Computed values

When fcc Cu Σ11 (113)[1$\bar{1}$0] symmetric tilt grain boundary containing P solute (one solute atom per 0.85 nm²) is calculated with DFT-PBEsol (remark: only its sign in r2SCAN was checked against measurements), the free-surface minus interface segregation energy per solute atom (Rice-Wang, negative = embrittling), with the most stable site on either fracture surface is -1.00 eV.

When B at the Rh/TiN coincidence phase boundary with (111) planes facing each other and N-terminated TiN (one solute atom per 1.00 nm², matched at 16:13 surface cells, rotated by 13.9°, TiN strained by -0.4% and -0.4%) is calculated with RPBE (remark: the same calculation in r2SCAN missed its lab check; an idealized interface, with no sites tried inside the TiN), the Rice-Wang embrittlement energy per solute atom, signed negative for embrittlers and positive for cohesion enhancers, solute ending up on the Rh fracture surface is -0.09 eV.

When copper at the sigma-3 (110) CSL twist boundary of body-centred cubic Mo (one solute atom per 0.84 nm²) is calculated with DFT (r2SCAN) (remark: only its sign was checked against measurements), the free-surface minus interface segregation energy per solute atom (Rice-Wang, negative = embrittling), with the most stable site on either fracture surface is -0.57 eV and the change in work of separation per unit area (solute at its most stable site on either fracture surface) is -0.11 J m⁻².

We ran RPBE on In at the Cu/TiN coincidence phase boundary with (111) planes facing each other and N-terminated TiN (one solute atom per 0.66 nm², matched at 4:3 surface cells, rotated by 30°, TiN strained by -2.4% and -2.4%) (remark: the same calculation in r2SCAN missed its lab check; an idealized interface, with no sites tried inside the TiN) and found that its Rice-Wang embrittlement energy per solute atom, signed negative for embrittlers and positive for cohesion enhancers, solute ending up on the TiN fracture surface is -1.60 eV.

We ran DFT (r2SCAN) on fcc Ir Σ11 (113)[1$\bar{1}$0] symmetric tilt grain boundary containing Mg solute (one solute atom per 0.86 nm²) (remark: only its sign was checked against measurements) and found that its Rice-Wang change in work of separation per solute atom, solute left in its as-cleaved position (negative if embrittling) is -0.76 eV and its segregation-induced change in ideal work of fracture per unit area, solute staying at its as-cleaved site is -0.14 J m⁻².

We ran DFT-PBEsol on S at the fcc Rh Σ9 (221)[1$\bar{1}$0] symmetric tilt GB (one solute atom per 0.87 nm²) (remark: only its sign in r2SCAN was checked against measurements) and found that its Rice-Wang change in work of separation per solute atom, solute left in its as-cleaved position (negative if embrittling) is -1.75 eV.

When interstitial H at the Σ5 (310)[001] symmetric tilt grain boundary in L12 Al3Sc (one solute atom per 1.06 nm²) is calculated with DFT-PBEsol (remark: not checked against measurements), the Rice-Wang change in work of separation per solute atom, solute left in its as-cleaved position (negative if embrittling) is -0.06 eV.

We ran DFT (r2SCAN) on interfacial Si in the Rh(111)/Si$_3$N$_4$(0001) coincidence interface (beta polymorph of Si$_3$N$_4$) (one solute atom per 1.56 nm², matched at 25:3 surface cells, rotated by 30°, Si3N4 strained by 2% and 2%) (remark: this method missed its lab check; an idealized interface, with no sites tried inside the Si3N4; the host has moments that may be an artifact; includes a transfer of charge that parted faces wouldn't have) and found that its Rice-Wang embrittlement energy per solute atom, signed negative for embrittlers and positive for cohesion enhancers, solute ending up on the Si$_3$N$_4$ fracture surface is 2.35 eV and its ΔW$_{sep}$ (solute on the Si$_3$N$_4$ fracture surface) is 0.24 J m⁻².

We ran DFT (r2SCAN) on titanium impurity at the (11$\bar{2}$1)[1$\bar{1}$00] symmetric tilt boundary in hexagonal close-packed ruthenium (one solute atom per 0.84 nm²) (remark: only its sign was checked against measurements; the host has moments that may be an artifact) and found that its free-surface minus interface segregation energy per solute atom (Rice-Wang, negative = embrittling), with the most stable site on either fracture surface is -0.42 eV and its change in work of separation per unit area (solute at its most stable site on either fracture surface) is -0.08 J m⁻².

When Ru on a Cu site at the Σ5 (310)[001] symmetric tilt grain boundary of θ-phase CuAl$_2$ (one solute atom per 0.91 nm²) is calculated with DFT (r2SCAN) (remark: not checked against measurements), the free-surface minus interface segregation energy per solute atom (Rice-Wang, negative = embrittling), with the most stable site on either fracture surface is 0.06 eV, the change in work of separation per unit area (solute at its most stable site on either fracture surface) is 0.01 J m⁻² and the segregation energy at the free surface for the solute in its preferred site on either fracture surface, zero at a substitutional site in bulk CuAl$_2$ (negative = segregates) is 0.05 eV.

We ran DFT-PBEsol on Cu at the coincidence interface of Mo(110) with bcc Ta(110) (one solute atom per 0.63 nm², matched at 9:8 surface cells, rotated by 19.5°, Ta strained by 1.1% and 1.1%) (remark: the same calculation in r2SCAN missed its lab check; an idealized interface, with no sites tried inside the Ta; an atom of the conductor has entered the other material) and found that its Rice-Wang embrittlement energy per solute atom, signed negative for embrittlers and positive for cohesion enhancers, solute ending up on the Ta fracture surface is -1.38 eV.

We ran RPBE on interstitial F at the coincidence interface of Al$_3$Sc(111) with Ta-terminated WC-type TaN(0001) (one solute atom per 0.87 nm², matched at 1:4 surface cells, rotated by 0°, TaN strained by -1.6% and -1.6%) (remark: the same calculation in r2SCAN missed its lab check; an idealized interface, with no sites tried inside the TaN; the conductor would break within itself first) and found that its Rice-Wang embrittlement energy per solute atom, signed negative for embrittlers and positive for cohesion enhancers, solute ending up on the Al$_3$Sc fracture surface is -2.24 eV.

When P at the Ir/TiN coincidence phase boundary with (111) planes facing each other and Ti-terminated TiN (one solute atom per 1.02 nm², matched at 16:13 surface cells, rotated by 13.9°, TiN strained by 0.8% and 0.8%) is calculated with RPBE (remark: the same calculation in r2SCAN missed its lab check; an idealized interface, with no sites tried inside the TiN; the conductor would break within itself first), the Rice-Wang embrittlement energy per solute atom, signed negative for embrittlers and positive for cohesion enhancers, solute ending up on the Ir fracture surface is -2.33 eV.

When Ru at the coincidence interface of Mo(110) with Ti-terminated TiN(111) (one solute atom per 0.98 nm², matched at 14:13 surface cells, rotated by 0.8°, TiN strained by 0.2% and -2.7%) is calculated with RPBE (remark: the same calculation in r2SCAN missed its lab check; an idealized interface, with no sites tried inside the TiN), the Rice-Wang embrittlement energy per solute atom, signed negative for embrittlers and positive for cohesion enhancers, solute ending up on the Mo fracture surface is -0.03 eV.

When C54 TiSi$_2$ with Ta substituted on Ti sites at the (011) twin boundary (one solute atom per 1.13 nm², with a the shortest axis and c the longest) is calculated with DFT-PBEsol (remark: not checked against measurements), the free-surface minus interface segregation energy per solute atom (Rice-Wang, negative = embrittling), with the most stable site on either fracture surface is -0.05 eV.

We ran DFT-PBEsol on the Σ3 (112)[1$\bar{1}$0] symmetric tilt CSL boundary in CsCl-type NiAl with Ni substituted by Cl (one solute atom per 0.80 nm²) (remark: not checked against measurements) and found that its free-surface minus interface segregation energy per solute atom (Rice-Wang, negative = embrittling), with the most stable site on either fracture surface is -4.78 eV.